Simulation summary

TiW2Al6 (C222), at 9 GPa
functional: EAM (force field)
mean atomic volume: 15.9 Å³/atom

Co4PdPt3 (P4mm, No. 99), spins ferromagnetic
functional: DFT-HSE06
magnetic moment: 1.22 μB per atom